Computed values

[MACE-MPA-0 (machine-learned potential)] TiNb2MoSi8 in #21: Voigt–Reuss–Hill shear modulus = 128.2 GPa, Hill-averaged Young's modulus = 315.9 GPa, polycrystalline Poisson's ratio ν (Hill average) = 0.232